DFT results

scalar-relativistic CCSD(T) predicts that the beryllium–oxygen neutral-atom pair in isolation (lowest-energy state found, zero impact parameter, as a function of c.m. collision energy) (remark: not checked against measurements) has an apsis of the collision at 1000 eV of 0.1801 Å.